Task: estimate the revPBE result for orthorhombic Y2OSe2 [Pnma, No. 62].
Answer: average electron effective mass 0.43 m_e

Task: estimate the DFT-PBEsol result for trigonal Au2AgSn3 [P-3m1, No. 164].
Answer: E_form -0.2 eV/atom